Simulation summary

crystal & symmetry & method & shear elastic modulus [GPa] & E-modulus [GPa] & Poisson's ratio ν & crystal density [g/cm3] & incompressibility K [GPa] & elastic anisotropy (universal index) \\
\hline
CoRhIr2 & I-4m2, #119 & DFT-r2SCAN & 167 & 422 & 0.26 & 16.9 & 297 & 0.42 \\
PdPtCuIn & Pmmm, #47 & DFT-r2SCAN & 65.2 & 173 & 0.33 & 13 & 171 & 0.43 \\